At the GFN1-xTB (tight binding) level, WTi2S2Se4 in P3m1 (-1% biaxial strain in the (0001) plane) (remark: doubtful: it relaxed to a cell whose proportions differ from the given one's by over 8%) shows an energy relative to the unstrained cell of 1.513 meV/atom and a mean in-plane stress, positive in tension of -1.057 GPa.

According to PET-OMAD-S+D3(BJ) (machine-learned potential), ZrHfCu4Se6 in Pm, monoclinic (+0.8% uniaxial strain parallel to [010]) has an energy relative to the unstrained cell of 0.401 meV/atom and a uniaxial stress, positive in tension of 0.844 GPa.

According to MACE-MPA-0 (machine-learned potential), CuNi6Ge in P-6m2, hexagonal (+1% uniaxial strain parallel to [1-100]) has an energy relative to the unstrained cell of 0.624 meV/atom and a uniaxial stress, positive in tension of 1.778 GPa.

According to SevenNet-l3i5+D3(BJ) (machine-learned potential), Li2TeCl6 in P-31m, trigonal (+4.5% uniaxial strain parallel to [1-100]) has an energy relative to the unstrained cell of 5.314 meV/atom and a uniaxial stress, positive in tension of 1.552 GPa.

At the DFT (PBEsol) level, delafossite AgInO2 in R-3m (+3.6% shear strain between [11-20] and [0001]) shows an energy relative to the unstrained cell of 0.663 meV/atom and a shear stress of 0.418 GPa.

According to DFT (PBEsol), WV3Ta2 in R-3m, rhombohedral (-1% (11-20) biaxial strain) has an energy relative to the unstrained cell of 3.489 meV/atom and a mean in-plane stress, positive in tension of -3.631 GPa.

According to DFT (r2SCAN), TiZrMg2O6 in R3, rhombohedral (-2.4% (11-20) biaxial strain) has an energy relative to the unstrained cell of 13.09 meV/atom and a mean in-plane stress, positive in tension of -8.058 GPa.

At the DFT (PBEsol) level, La6Al2NO in Fm-3m (-3% biaxial strain in the (110) plane) shows an energy relative to the unstrained cell of 20.70 meV/atom and a mean in-plane stress, positive in tension of -4.479 GPa.